Computed values

PBEsol gives the rearranged defect that replaces one Al with C in PtAl2 (space group Fm-3m) (remark: not checked against measurements) a formation energy relative to that of off-center C on Al's site of -0.91 eV.